Crystal & Symmetry & System & Method & Remark & Result \\
\hline
a free-standing (100) film of 6 cation layers cut from θ (C2/m) Al2O3 & - & indexed on a 11.8 × 2.9 × 5.6 Å cell, at -2% biaxial strain, bare & one-shot HSE06 on r²SCAN+rVV10 orbitals and geometries & not checked against measurements; the k-mesh can miss a band edge & ionisation energy (mean of both faces) 8.09 eV; electron affinity (mean of both faces) 1.66 eV; computed band gap (counting any surface states) 6.42 eV \\
amorphous In-Zn oxide (In:Zn = 1:1) & - & In atom (with a share of the trapped electrons; neighbours O at 2.13, 2.21, 2.29 and 2.36 Å; nearest metal Zn at 2.83 Å; 1.67 Å from the defect) at an O vacancy (charge 0; the missing O was bonded to 2 In and 1 Zn; nearest metals Zn at 1.7 Å, In at 1.7 Å, In at 2.1 Å, In at 3.2 Å and In at 3.4 Å) & r²SCAN ΔSCF & not checked against measurements; a learned potential made the glass & core-level In 3d binding-energy shift (relative to its element's mean in the defect-free film) -0.07 eV \\
rupture of the silicon–silicon bond in a SiH(SiH$_3$)$_2$-SiH$_3$ cluster representing silicon by HF together with acetic acid in aqueous medium & - & associative reaction path, 1 M etchant as a preformed complex, 3 added explicit waters & ωB97M-V/SMD//B3LYP-D4 & this method missed its lab check & electronic energy of the reactant complex relative to the separated reactants -26.3 kJ/mol; electronic energy of the first transition state relative to the separated reactants (Si-F forms and 3 H transfers) 38.2 kJ/mol; electronic energy of the intermediate relative to the separated reactants (adduct) 25.7 kJ/mol; electronic energy of the second transition state relative to the separated reactants (Si-Si breaks and H transfer) 75.7 kJ/mol; electronic energy of the product complex relative to the separated reactants -94.0 kJ/mol \\
indium-doped 3C-SiC (F-43m) with [In_C] = 7.6×10²⁰ cm⁻³ (1.56% of that sublattice) & - & neutral dopants in a periodic supercell, undoped r2SCAN lattice parameters, without SOC & TASK on r²SCAN geometries & not checked against measurements & shift on doping of the lowest level into which the conduction band edge splits (minority spin) -0.176 eV; spectral weight of the lowest level into which the conduction band edge splits (minority spin) 31 %; shift on doping of the second-lowest level into which the conduction band edge splits (minority spin) 0.090 eV; spectral weight of the second-lowest level into which the conduction band edge splits (minority spin) 65 % \\
decomposition of adsorbed W(CH$_3$)$_3$(CH) to adsorbed W(CH$_3$)$_3$ and adsorbed CH on the W(110) surface & - & - & harmonic transition-state theory on RPBE//rev-vdW-DF2 & - & log10 of the forward rate constant in s⁻¹ (200 °C) 4.6; log10 of the forward rate constant in s⁻¹ (300 °C) 6.0; log10 of the forward rate constant in s⁻¹ (400 °C) 6.9; log10 of the backward rate constant in s⁻¹ (300 °C, per site at unit coverages) 2.8 \\
a-InGaZnO (In:Ga:Zn = 10:1:1) & - & O atom (neighbours In at 2.11 Å (which has 6 O), In at 2.12 Å (4 O), Zn at 2.13 Å (4 O), In at 2.28 Å (3 O); 3.35 Å from the defect) at an O vacancy (charge 0; the missing O was bonded to 3 In; nearest metals In at 1.3 Å, In at 1.9 Å, In at 2.5 Å, In at 3.6 Å and In at 3.6 Å), spectrum broadened by 1 eV, photon energies calibrated using the experimental ZnO peak & r²SCAN with a full core hole & not checked against measurements; a learned potential made the glass; includes a lasting rearrangement of the glass & peak cross-section of the O K-edge absorption (1st of 2 peaks) 1.08 Mb; peak cross-section of the O K-edge absorption (2nd of 2 peaks) 0.71 Mb \\
a-Si$_3$N$_4$ slab terminated by NH$_2$ (4.3 nm⁻²) and NH (4.3 nm⁻²) & - & reaction N-H* + SiHCl3 → N-SiHCl2* + HCl, in-plane cell area 1.16 nm², pressure of the gas 10 Pa & transition-state theory on optB88-vdW//r²SCAN+rVV10 & r2SCAN+rVV10 missed its lab check on sticking probabilities; its edge-sharing tetrahedra may be unusually reactive; one patch of a glass that a learned potential made; the slab has a lower form & log10 of the reaction probability per collision (250 °C) -1.5 \\
thermal ALD of CoSi on Co/Si-terminated CoSi(100) from Co(tmeda)Cl2, then SiCl4, then H2 & - & doses: 10 Pa for 2 s then 100 Pa for 10 s then 100 Pa for 10 s, with 5 s purges, tmeda: tetramethylethylenediamine & a mean-field microkinetic model on r²SCAN+rVV10//rev-vdW-DF2 (worse than guessing on published processes) & this model missed its lab check; growth from the precursor alone may be false; the precursor already loosens a ligand as it lands; the model has no sink for the precursor's carbon, so any that stays limits growth; the slab's lower magnetic state isn't used; self-limited growth, off the film's composition; not yet steady & net Co growth per cycle (200 °C) 0.24 atoms/nm²; net Si growth per cycle (200 °C) 0.39 atoms/nm² \\
OH⁻ attack on SiH$_2$(OSiH$_3$)–OSiH$_3$ (molecular model of HSQ) in water with cleavage of the Si–O bond & - & 3 added explicit waters, c(etchant) = 1 mol/L, along the associative path & ωB97M-V/C-PCM//B3LYP-D4 & this method missed its lab check & Gibbs energy barrier at 25 °C (largest rise from the reactants or any minimum reached first) 44.2 kJ/mol; log10 of the Eyring rate per bond in s⁻¹ (25 °C, 1 mol/L of etchant) 5.0 \\
intermetallic Pd$_2$Al$_3$ & P-3m1 & Al-site vacancy, mult. 2, site sym. 3m. & r²SCAN + dilute-defect thermodynamics & this method missed its lab check on diffusion in compounds & effective (Arrhenius) formation energy at 300 °C (stoichiometric crystal) 2.38 eV; effective (Arrhenius) formation energy at 300 °C (0.2 at.% excess Al) 2.61 eV; effective (Arrhenius) formation energy at 300 °C (0.2 at.% excess Pd) 1.98 eV \\
the reaction Al(C2H5)3* → Al(C2H5)2* + C2H5* on Al/Ir-terminated IrAl(110) & - & - & RPBE//rev-vdW-DF2 & it probably has a faster way to split; no saddle, as the path falls straight to the products; the top lies below the separated reactants or products & energy of the proposed path's top relative to the gas-phase reactant -0.62 eV \\
the gas-phase reaction Sb(OEt)3 + NH3 → Sb(NH2)(OEt)2 + EtOH & - & - & transition-state theory on PBE0-D3(BJ) & not checked against measurements; the barrier from the reactants' complex may be much higher & log10 of the rate per molecule in s⁻¹ under 100 Pa of the co-reactant (200 °C) -5.7; log10 of the rate per molecule in s⁻¹ under 100 Pa of the co-reactant (300 °C) -4.5; log10 of the rate per molecule in s⁻¹ under 100 Pa of the co-reactant (400 °C) -3.5 \\
4H-SiC & - & substitutional vanadium impurity at the Si site, 4H polytype, quasicubic silicon site, +1 charge state & r²SCAN & - & displacement of V from the lattice site 0.04 Å \\
B19′ ZrCu & - & relaxed using the r2SCAN functional, a the shortest axis and c the longest & r²SCAN + SOC & the lattice has imaginary phonons at 295 K in one or more functionals & mean Fermi velocity 2.84 ×10⁵ m/s \\
polar o-ZrO$_2$ with 6.25% of the cations replaced by Y and 1.56% of the O sites left vacant as compensation & - & (111)-oriented film at -2% epitaxial strain, biaxial, one Zr$_{30}$Y$_2$O$_{63}$ special quasirandom structure, uniform switching through the Pbcm phase, oxygen ions passing through the cation planes & r²SCAN+rVV10 & not checked against measurements & switching barrier 119.4 meV per formula unit; energy of the reversed state relative to the start, with the dopants left in place 7.3 meV per formula unit; spontaneous polarization (half the charge switched along c) 65.7 μC/cm²; spontaneous polarization (normal to the film) 39.2 μC/cm² \\
O-site N dopant in a-Ga$_2$O$_3$ & - & O site, d(Ga–O) = 1.83, 1.91, 1.92 Å in the defect-free cell, E$_F$ = E$_{CBM}$, chemical potentials from ½N$_2$ and ½O$_2$ & r²SCAN & a learned potential made the glass; not checked against measurements, and a related check on crystals missed; a single hole may be bound too weakly; one site in one model & formation energy (charge 0) 4.39 eV \\
a-InGaZnO (In:Ga:Zn = 1:3:6) & - & Zn atom (bonded to 4 O at 1.93 to 2.02 Å), no defects, quench #4 & HSE06 on r²SCAN geometries & such values missed their lab check; a learned potential made the glass & quadrupole coupling C_Q of ⁶⁷Zn 20.5 MHz \\
monoclinic P21/c HfO$_2$ with 6.25% cation-site Er doping and 1.56% of O sites vacant for charge compensation & - & lattice-matched to the polar phase's (111) plane under +2% biaxial strain, own minimum-energy orientation, cation disorder from a single Hf$_{30}$Er$_2$O$_{63}$ SQS & r²SCAN+rVV10 & not checked against measurements; 4f levels left out & computed band gap (counting any defect levels) 4.15 eV \\
Nb7B6C3 & Cmmm & r2SCAN structure, axes a < c < b & r²SCAN + SOC & - & mean Fermi velocity 5.17 ×10⁵ m/s \\
melt-quenched amorphous InGaZnO$_4$ (quench rate 270 K/ps) & - & Ga atom (bonded to 4 O and 1 H; to 4 O without the defect; 1.71 Å from the defect) at an O vacancy holding two H (charge +2; as one H on metal and a hydroxyl; the missing O was bonded to 1 In, 1 Ga and 2 Zn; nearest metals Ga at 1.8 Å, Zn at 2.1 Å, In at 2.3 Å, Zn at 2.5 Å and Zn at 3.3 Å) & LAK on r²SCAN geometries & such values missed their lab check; a learned potential made the glass & quadrupole coupling C_Q of ⁷¹Ga 15.3 MHz \\
the gas-phase ion-pair formation e⁻ + Rh(O)H → RhO⁺ + H⁻ + e⁻ & - & - & CCSD(T)//ωB97X-D3(BJ) & not checked against measurements; some of this molecule's thresholds have a large triples correction & thermochemical threshold energy at 0 K 10.52 eV \\
MnH(CO) + CO dissociation channel of the isolated MnH(CO)$_2$ molecule & - & - & B2GP-PLYP-D3(BJ)//ωB97X-D3(BJ) & not checked against measurements; a ground state's spin is unsure; spin-contaminated & bond dissociation energy at 0 K 0.67 eV \\
α-quartz SiO2 & P3221 & Cr on Si's site, charge -1, spin 3/2, about C2 symmetry, nucleus: Si with 4 O at 1.58 to 1.63 Å, 3.16 Å from the atom with the most spin, mean of 2 alike & HSE & - & net spin on the atom (in its Voronoi cell) 0.007 electrons; net s spin on the atom (in its PAW sphere) 0.002 electrons; net p spin on the atom (in its PAW sphere) 0.003 electrons; net d spin on the atom (in its PAW sphere) 0.002 electrons \\
amorphous In-Ga-Zn oxide (In:Ga:Zn = 2:1:2) & - & Zn atom (bonded to 4 O; 3.68 Å from the defect) at an O vacancy holding two H (charge 0; as two H on metals; the missing O was bonded to 3 In and 1 Ga; nearest metals Ga at 1.9 Å, In at 2.3 Å, In at 2.6 Å, In at 2.6 Å and Ga at 3.3 Å) & r²SCAN & such values missed their lab check; a learned potential made the glass & quadrupole coupling C_Q of ⁶⁷Zn 16.0 MHz; field-gradient asymmetry η 0.41 \\